Calculated properties

- Rb2CdFCl3 (Immm, No. 71), (010) facet, 12.9 Å thick layer: DFT (PBEsol) CBM depth below vacuum 2.87 eV
- 4H-SiC (P63mc, No. 186), Sn on the C site (Sn(C)) (site 2 of 2), 1 in every 36 substituted: DFT (PBEsol) (remark: doubtful: the cell isn't fully relaxed) calculated maximum bandgap in the neighbourhood of the Fermi energy 0.802 eV, calculated energy gap between occupied and unoccupied states 0.802 eV [measured: undoped SiC (4H, P63mc): band gap = 3.27 eV (indirect)]
- SrMg2P2 (P-3m1), (11-20) surface, 12.8 Å film: LAK calculated bandgap energy 2.25 eV
- TiAl3N4 (I4/mmm, No. 139), (100) facet, 8.2 Å thick layer: TM electronic density of states near the Fermi level (within about 0.2 eV) 0.291 states/eV per atom